First-principles data

At the r2SCAN+rVV10 level, SnZn2CuSe4 [I-42m, tetragonal] shows a shear modulus of 11.2 GPa, a Young's modulus of 31.5 GPa, a Poisson ratio of 0.41, a density of 5.41 g/cm³, a hydrostatic bulk modulus of 60.0 GPa and a universal anisotropy index of 0.08.

According to r²SCAN, Ag2Ba2TeSeF2 [P4mm, tetragonal] has a shear modulus of 21.4 GPa, a Young's modulus of 56.1 GPa, a Poisson ratio of 0.31, a density of 6.41 g/cm³, a hydrostatic bulk modulus of 48.2 GPa and a universal anisotropy index of 0.76.

According to r²SCAN, RhGaMgO4 [P4_122, tetragonal] has a shear modulus of 83.3 GPa, a Young's modulus of 219 GPa, a Poisson ratio of 0.32, a density of 5.92 g/cm³, a hydrostatic bulk modulus of 201 GPa and a universal anisotropy index of 0.02.

According to r²SCAN, SnPdBaGe2 [I4mm, tetragonal] has a shear modulus of 32.7 GPa, a Young's modulus of 84.9 GPa, a Poisson ratio of 0.30, a density of 7.12 g/cm³, a hydrostatic bulk modulus of 70.2 GPa and a universal anisotropy index of 0.07.